Calculated properties

r²SCAN gives a vacancy of O in wurtzite BeO (P63mc) (charge -2, atom: Be with 3 O at 1.60 to 1.71 Å and 3 Be at 2.11 to 2.23 Å, 2.1 Å from the defect) (remark: leaves out electrons in basins with no nucleus) a Bader charge of Be (ground state) of 1.66 e and a change in the Bader charge of Be (from the perfect crystal) of -0.06 e.